orthorhombic aluminum tin oxide (Al4SnO7) [Pmn21], vacant O site, 4b site (0.15, 0.2, 0.66) / HSE06 (remark: further charges may be stable) / transition level above valence band (+2/0) 2.65 eV / transition level below conduction band (+2/0) 2.02 eV
cubic Mg4 N12 P6 S1 [I-43m], O substitutional on N / r²SCAN with HSE06 band edges / transition level above valence band (+1/-1) 4.07 eV / transition level below conduction band (+1/-1) 2.29 eV
trigonal strontium calcium oxide (SrCa2O3) [P-3m1], vacant Sr site / r²SCAN with HSE06 band edges / transition level above valence band (-1/-2) 1.25 eV / transition level below conduction band (-1/-2) 3.75 eV
LiCa7Ge3H3 [Pnma], Ca vacancy, site 8d at 0.09 0.11 0.94 / r²SCAN with HSE06 band edges (remark: further charges may be stable) / transition level above valence band (-1/-2) 0.24 eV / transition level below conduction band (-1/-2) 1.00 eV
Li3NbO4 [I-43m], interstitial H / r²SCAN with HSE06 band edges (remark: further charges may be stable) / transition level above valence band (+1/-1) 4.61 eV / transition level below conduction band (+1/-1) 0.90 eV
Sr4As2O [I4/mmm], N on O's site / r²SCAN+rVV10 with HSE06 band edges (remark: further charges may be stable) / transition level above valence band (0/-1) 0.45 eV / transition level below conduction band (0/-1) 1.38 eV
triclinic Ag1 Bi3 O10 P2 [P1], Sn substitutional on Bi, Wyck. 1a, frac. coords. 0.18 0.59 0.07 / HSE06 / transition level above valence band (+1/-1) 1.50 eV / transition level below conduction band (+1/-1) 2.23 eV
monoclinic copper niobium oxide (CuNbO3) [C2/m], N substitutional on O, lattice site 4i, frac. coords [0.13, 0, 0.44] / r²SCAN with HSE06 band edges (remark: further charges may be stable) / transition level above valence band (0/-1) 0.48 eV / transition level below conduction band (0/-1) 1.72 eV
Na2PbI4 [Cmmm], Te on I's site, site 4g at 0.24 0 0 / DD-RSH-CAM / transition level above valence band (+2/+1) 0.15 eV / transition level below conduction band (+2/+1) 4.24 eV / transition level above valence band (+1/0) 0.85 eV / transition level below conduction band (+1/0) 3.55 eV / transition level above valence band (0/-1) 1.43 eV / transition level below conduction band (0/-1) 2.96 eV
monoclinic ZrO2 [P21/c], Ta on Zr's site next to a vacancy of Zr / r²SCAN (remark: the host may rearrange around Ta_Zr–v_Zr(+1); the host may rearrange around Ta_Zr–v_Zr(0)) / transition level above valence band (+1/0) 0.95 eV
triclinic Cu2 S3 Se1 Sn1 Zn1 [P1], N substitutional on Se / DD-RSH-CAM / transition level above valence band (0/-1) 1.12 eV / transition level below conduction band (0/-1) 0.43 eV
LiCuCO3 [P21/c], Cl on O's site, site 4e at 0.14 -0.0 0.32 / DD-RSH-CAM / transition level above valence band (+1/0) 1.89 eV / transition level below conduction band (+1/0) 3.64 eV / transition level above valence band (0/-1) 3.00 eV / transition level below conduction band (0/-1) 2.53 eV